compound; symmetry; system; theory; remark; result
Al8Fe4Lu; I4/mmm; u: 6.1, double counting: fixed, bands: pbesol, kelvin: 600; PBEsol+DMFT at 600 K with U = 6.1 eV and a fixed double counting, paramagnetic; -; "theoretical paramagnetic-phase band gap from dynamical mean-field theory 0.0 eV; m*/m_band (DMFT) 2.50; DMFT electronic specific heat coefficient per formula unit 131.1 mJ/(mol K²); max. long-lived local moment m_z (DMFT, PM phase) 0.97 μB; maximum DMFT instantaneous local moment √⟨m_z²⟩ 1.91 μB"
C3GaTa4; P6_3/mmc; -; PBEsol+DMFT at 600 K with a fixed double counting, paramagnetic; -; "theoretical paramagnetic-phase band gap from dynamical mean-field theory 0.0 eV; m*/m_band (DMFT) 1.05; DMFT electronic specific heat coefficient per formula unit 5.8 mJ/(mol K²); instantaneous local moment from dynamical mean-field theory 1.659 μB; DMFT local moment m_loc on long timescales 0.06 μB"
Sb3SmV; Pbcm; u: 4.9, double counting: fixed, bands: r2scan, kelvin: 600; r2SCAN+DMFT at 600 K with U = 4.9 eV and a fixed double counting, paramagnetic; "4f levels left out; 4f moments left out"; "theoretical paramagnetic-phase band gap from dynamical mean-field theory 0.0 eV; max. long-lived local moment m_z (DMFT, PM phase) 0.71 μB; maximum DMFT instantaneous local moment √⟨m_z²⟩ 2.04 μB"
Ti6PtIn; Pm-3; -; r2SCAN+DMFT at 600 K with a fixed double counting, paramagnetic; -; "theoretical paramagnetic-phase band gap from dynamical mean-field theory 0.0 eV; m*/m_band (DMFT) 1.19; instantaneous local moment from dynamical mean-field theory 1.619 μB"
AlNV2; P6_3/mmc; -; r2SCAN+DMFT at 600 K with a fixed double counting, paramagnetic; -; "theoretical paramagnetic-phase band gap from dynamical mean-field theory 0.0 eV; m*/m_band (DMFT) 1.28; DMFT electronic specific heat coefficient per formula unit 6.4 mJ/(mol K²); maximum DMFT instantaneous local moment √⟨m_z²⟩ 1.81 μB; max. long-lived local moment m_z (DMFT, PM phase) 0.18 μB"
CoMn2Si; I-4m2; -; PBEsol+DMFT at 600 K with a fixed double counting, paramagnetic; -; "theoretical paramagnetic-phase band gap from dynamical mean-field theory 0.0 eV; maximum DMFT instantaneous local moment √⟨m_z²⟩ 2.89 μB; max. long-lived local moment m_z (DMFT, PM phase) 2.44 μB"
MnGaSi; I4/mmm; -; PBEsol+DMFT at 600 K with a fixed double counting, paramagnetic; -; "theoretical paramagnetic-phase band gap from dynamical mean-field theory 0.0 eV; m*/m_band (DMFT) 1.30; DMFT electronic specific heat coefficient per formula unit 6.1 mJ/(mol K²); maximum DMFT instantaneous local moment √⟨m_z²⟩ 1.82 μB; max. long-lived local moment m_z (DMFT, PM phase) 0.30 μB"
BBeFe; Cmcm; -; PBEsol+DMFT at 600 K with a fixed double counting, paramagnetic; -; "theoretical paramagnetic-phase band gap from dynamical mean-field theory 0.0 eV; m*/m_band (DMFT) 1.97; DMFT electronic specific heat coefficient per formula unit 11.7 mJ/(mol K²); maximum DMFT instantaneous local moment √⟨m_z²⟩ 1.72 μB; DMFT local moment m_loc on long timescales 0.55 μB"
Fe2TiAl; Fm-3m; -; PBEsol+DMFT at 600 K with a fixed double counting, paramagnetic; -; "theoretical paramagnetic-phase band gap from dynamical mean-field theory 0.0 eV; m*/m_band (DMFT) 1.54; DMFT electronic specific heat coefficient per formula unit 20.9 mJ/(mol K²); maximum DMFT instantaneous local moment √⟨m_z²⟩ 1.75 μB; max. long-lived local moment m_z (DMFT, PM phase) 0.46 μB"
AlCo2Fe2; R-3m; -; PBEsol+DMFT at 600 K with a fixed double counting, paramagnetic; -; "theoretical paramagnetic-phase band gap from dynamical mean-field theory 0.0 eV; maximum DMFT instantaneous local moment √⟨m_z²⟩ 2.53 μB; max. long-lived local moment m_z (DMFT, PM phase) 2.18 μB"
GeLa4Ni3; Amm2; double counting: fixed, bands: r2scan, kelvin: 600; r2SCAN+DMFT at 600 K with a fixed double counting, paramagnetic; -; "theoretical paramagnetic-phase band gap from dynamical mean-field theory 0.0 eV; m*/m_band (DMFT) 1.07; DMFT electronic specific heat coefficient per formula unit 19.6 mJ/(mol K²); max. long-lived local moment m_z (DMFT, PM phase) 0.04 μB; maximum DMFT instantaneous local moment √⟨m_z²⟩ 0.99 μB"
Co5Ge; Cmmm; -; r2SCAN+DMFT at 600 K with a fixed double counting, paramagnetic; -; "theoretical paramagnetic-phase band gap from dynamical mean-field theory 0.0 eV; maximum DMFT instantaneous local moment √⟨m_z²⟩ 1.51 μB; max. long-lived local moment m_z (DMFT, PM phase) 0.48 μB"
CaCoSi2; Cmcm; double counting: fixed, bands: pbesol, kelvin: 600; PBEsol+DMFT at 600 K with a fixed double counting, paramagnetic; -; "theoretical paramagnetic-phase band gap from dynamical mean-field theory 0.0 eV; m*/m_band (DMFT) 1.17; DMFT electronic specific heat coefficient per formula unit 6.2 mJ/(mol K²); max. long-lived local moment m_z (DMFT, PM phase) 0.12 μB; maximum DMFT instantaneous local moment √⟨m_z²⟩ 1.32 μB"
Mn4P2Zr; P4_2/mnm; -; PBEsol+DMFT at 600 K with a fixed double counting, paramagnetic; -; "theoretical paramagnetic-phase band gap from dynamical mean-field theory 0.0 eV; m*/m_band (DMFT) 2.15; DMFT electronic specific heat coefficient per formula unit 40.2 mJ/(mol K²); maximum DMFT instantaneous local moment √⟨m_z²⟩ 2.25 μB; max. long-lived local moment m_z (DMFT, PM phase) 0.95 μB"
Ga3OTi5; P6_3/mcm; -; r2SCAN+DMFT at 600 K with a fixed double counting, paramagnetic; -; "theoretical paramagnetic-phase band gap from dynamical mean-field theory 0.0 eV; m*/m_band (DMFT) 1.24; instantaneous local moment from dynamical mean-field theory 1.598 μB; DMFT local moment m_loc on long timescales 0.17 μB"
Mn5B6; Cmmm; u: 5.0, double counting: fixed, bands: r2scan, kelvin: 600; r2SCAN+DMFT at 600 K with U = 5 eV and a fixed double counting, paramagnetic; -; "theoretical paramagnetic-phase band gap from dynamical mean-field theory 0.0 eV; max. long-lived local moment m_z (DMFT, PM phase) 1.23 μB"